DFT-LDA predicts that Ir6Rh6Ti3Al in Fmm2 (remark: doubtful: it includes the strain energy of another functional's geometry) has an energy of mixing from Ir3Rh3Al2 and Ir3Rh3Ti2 in the Pmmm structure of -8.255 meV/atom.